crystal & space group & system & method & remark & result \\
\hline
monoclinic HfO2 & P21/c & La on Hf's site next to interstitial H, charge -2, atom: Hf with 7 O at 1.98 to 2.33 Å and 1 H at 2.10 Å, 2.1 Å from the defect & r2SCAN & - & Bader charge of Hf (ground state) 2.59 e; change in the Bader charge of Hf (from the perfect crystal) -0.06 e \\
Cr at the Mo/TaN coincidence phase boundary, (110) plane of Mo against the Ta-terminated (0001) plane of WC-type TaN & - & one solute atom per 1.05 nm², with TaN strained 1.4% and -0.7% to fit a 15:14 surface-cell match at 0.4° rotation & PBEsol & the same calculation in r2SCAN missed its lab check; an idealized interface, with no sites tried inside the TaN & Rice-Wang change in the work of separation per solute atom (negative if embrittling) (solute on the TaN fracture surface) 0.84 eV \\
[Ce(C10H12N2O8)(H2O)2](aq) & - & distorted dodecahedral, singlet, ligand bound by 2 amine N and 4 carboxyl O; ligand, in any protonation state: ethylenediaminetetraacetate & ωB97M-V/SMD//B3LYP-D4 with no outer waters & - & HOMO energy -10.110 eV; LUMO energy (may be a diffuse state) -1.743 eV; continuum solvation energy -271.9 kJ/mol; dipole moment 1.39 D \\
Si dangling bond (backed by two O and one Si) with added SH near the interface of SiO2 on Si(001) (model 2) & - & in the amorphous SiO2, 0.9 Å away from interface 1 & HSE06 & one site in one model; its depth differs with its charge & net spin moment (charge state 0) 0.00 μB \\
gaseous PdCl2(cod) & - & name: dichloro(1,5-cyclooctadiene)palladium & ωB97M-V//ωB97X-D3(BJ) & - & Pd 4d share of the extra electron's orbital in the rearranged anion 50 %; Cl 3p share of the extra electron's orbital in the rearranged anion 27 %; C 2p share of the extra electron's orbital in the rearranged anion 13 %; share of the extra electron's orbital in the rearranged anion that lies outside the free atoms' occupied shells 5 %; root-mean-square radius of the extra electron's orbital in the rearranged anion 1.9 Å \\
α-beryllium oxide & - & complex of a F atom occupying an O lattice site and a F atom occupying an O lattice site, charge state 0 & r2SCAN & such values missed their lab check & initial-state O 1s binding-energy shift from the perfect crystal (one atom 3.9 Å from the defect's centre) -0.28 eV; initial-state O 1s binding-energy shift from the perfect crystal (one atom 4.0 Å from the defect's centre) -0.02 eV \\
amorphous In-Zn oxide (In:Zn = 5:1) & - & O atom (bonded to 2 In and 1 Zn at 1.92 to 2.21 Å), defect-free, quenched sample 6 & r2SCAN with semicore states & such values missed their lab check; a learned potential made the glass & quadrupole coupling C_Q of ¹⁷O 2.03 MHz \\
gas-phase ligand exchange Ti(CH3)2Cp2 + SiH2Cl2 → Ti(CH3)Cp2Cl + SiH2ClCH3 & - & - & ωB97X-D3(BJ) & - & Ti-Cl distance (new bond in the first product) 2.32 Å; Ti-Cl Mayer bond order (new bond in the first product) 1.06; Hirshfeld charge on the Ti in the first product 0.32 e; Si-C distance (new bond in the second product) 1.86 Å; Si-C Mayer bond order (new bond in the second product) 1.13; Hirshfeld charge on the Si in the second product 0.35 e \\
α-cristobalite SiO2(101) surface with 4.9 single silanol groups per nm² & - & Hf atom (in a molecule with no bond to the surface; bonded to 2 Cl and 10 C) of intact adsorbed HfCp2Cl2, adsorption density 0.61 nm⁻² & r2SCAN on r2SCAN+rVV10 geometries & - & Bader charge of Hf (ground state) 2.19 e; Bader charge of Hf (with the core hole, counting its charge) 2.08 e; adsorbate's gain of Bader electrons with the core hole (which overstates the charge transfer) 0.06 \\
reaction Cu(hfac)(cod)* + H* → Cu(cod)* + Hhfac* on Al/Cu-terminated η2-CuAl(001) (axes b < c < a) & - & Hhfac: hexafluoroacetylacetone (enol), cod: 1,5-cyclooctadiene, hfac: hexafluoroacetylacetonate & RPBE//rev-vdW-DF2 & this method puts whole depositions too far uphill; an adsorbed state has a lower form, perhaps behind a barrier & reaction energy (each species adsorbed separately) -0.17 eV \\
SiH3Cl(ads) → SiH2Cl(ads) + H(ads) on acac-precovered (1.9 nm⁻²) Ni/Si-terminated NiSi(111) & - & 1.54 nm² cell, acac: acetylacetonate & optB88-vdW//rev-vdW-DF2 & not checked against measurements & reaction energy (each species adsorbed separately) -0.81 eV \\
germanium-I & - & H at an interstitial site, at the measured lattice, charge 0, spin 1/2, about D3d symmetry, nucleus: Ge with 4 Ge at 2.43 to 2.45 Å, 5.92 Å from the atom with the most spin, mean of 6 alike & HSE06 & this charge is never the stable one; probably depends on the cell's size; the isotropic part lacks core polarization & principal ⁷³Ge hyperfine value (smallest in size) -18.5 MHz; principal ⁷³Ge hyperfine value (middle in size) -18.8 MHz; principal ⁷³Ge hyperfine value (largest in size) -20.0 MHz \\